Computed values

[r2SCAN] Ag impurity at the Σ5 (310)[001] symmetric tilt grain boundary in face-centered cubic Cu, solute replacing Cu at 1.1 Å from the GB plane, coverage of 1 atom per 0.81 nm² (remark: this method missed its lab check): segregation energy relative to a substitutional site in bulk Cu (negative = favorable segregation) = -0.14 eV